Al1 Cu3 Te4 [I-42m, No. 121], uniaxial strain ∥ [001]: +2%, transverse dimensions constant; r2SCAN; DOS within ~0.2 eV of E_F: 0.615 states/eV per atom
Al4 Co1 Ru3 [I4/mmm, No. 139], under biaxial strain of +1% in the (110) plane; PBEsol; DOS within ~0.2 eV of E_F: 0.676 states/eV per atom; total energy per atom referenced to zero strain: 2.747 meV per atom; avg. in-plane stress (+ = tension): 3.539 GPa
Al5 Pd1 Y1 [P4/mmm, No. 123], +1% strain applied along the [100] axis; HSE06; DOS within ~0.2 eV of E_F: 0.272 states/eV per atom; total energy per atom referenced to zero strain: 1.161 meV per atom; uniaxial stress σ (positive in tension): 1.880 GPa
A15 V₃Co; r²SCAN+rVV10; DOS within ~0.2 eV of E_F: 0.636 states/eV per atom
Au1 Pb2 Pt1 [R-3m, No. 166]; HSE06; DOS within ~0.2 eV of E_F: 0.370 states/eV per atom; mean Fermi velocity ⟨v_F⟩: 12.22 10⁵ m/s
Ni7 W1 [P-6m2, No. 187]; SOGGA11; DOS within ~0.2 eV of E_F: 1.248 states/eV per atom
ordered InAs₀.₂Sb₀.₈ [R-3m, No. 166], pressurized to 2 GPa; PBEsol; DOS within ~0.2 eV of E_F: 0.597 states/eV per atom
Se4 V2 Zn1 [C2/m, No. 12]; r2SCAN; DOS within ~0.2 eV of E_F: 0.443 states/eV per atom
Fe2 Ni4 Pd1 Pt1 [P4/mmm, No. 123]; mBEEF; DOS within ~0.2 eV of E_F: 0.572 states/eV per atom; spin polarisation near the Fermi level: -55.33 %; maximum atom-resolved spin moment: 3.316 μ_B
Cu1 Fe1 Pb1 [P4/nmm, No. 129]; LDA+SOC; DOS within ~0.2 eV of E_F: 0.606 states/eV per atom; maximum atom-resolved spin moment: 2.241 μ_B; largest absolute orbital contribution to an atom's magnetic moment: 0.066 μ_B
B1 Mn1 Sn1 [P2₁/m, No. 11]; optPBE-vdW; DOS within ~0.2 eV of E_F: 0.547 states/eV per atom
Co3 Cu1 Mo1 Ta1 [R3m, No. 160]; r2SCAN; DOS within ~0.2 eV of E_F: 0.903 states/eV per atom; spin polarisation near the Fermi level: -5.83 %; maximum atom-resolved spin moment: 1.910 μ_B